DFT results

At the DFT-r2SCAN level, Zr2NiGa8 (P4/mmm) shows a quadrupole coupling size (Ni) of 3.29 MHz and a highest NQR line (Ni) of 1.65 MHz.